Computed values

MACE-MPA-0 (machine-learned potential) predicts that rhombohedral In$_3$Al$_2$P$_2$As$_3$ in #160 has a K$_0$ of 66 GPa. PET-OMat-S (machine-learned potential) predicts that monoclinic MgZnCdSeTe$_2$ in #5 has a K$_0$ of 40 GPa. MACE-MPA-0 (machine-learned potential) predicts that TaNbAs4 in Cm has a K$_0$ of 144 GPa. HSE06 hybrid DFT gives cubic Zn$_3$PdCu$_4$ in #229 a K$_0$ of 120 GPa. MEAM (force field) gives MoPt4 in I4/m a K$_0$ of 271 GPa. SevenNet-0 (machine-learned potential) gives tetragonal ReAlSn in #107 a K$_0$ of 114 GPa. PET-MAD-S 1.6 (machine-learned potential) gives Ra2ZnF6 in P-3m1 a K$_0$ of 70 GPa. MACE-MPA-0+D3(BJ) (machine-learned potential) predicts that monoclinic NbV$_3$O$_{10}$ in #6 has a K$_0$ of 80 GPa. Stillinger-Weber (force field) gives tetragonal HgZn$_4$SSe$_4$ in #119 a K$_0$ of 66 GPa. HSE06 hybrid DFT predicts that NbRh5 in Cmmm has a K$_0$ of 280 GPa. GGA-PBEsol gives monoclinic Mg$_4$AsPN$_6$ in #8 a K$_0$ of 146 GPa. MACE-MPA-0+D3(BJ) (machine-learned potential) gives orthorhombic Lu$_2$Sc$_2$S$_3$O$_4$ in #38 a K$_0$ of 106 GPa.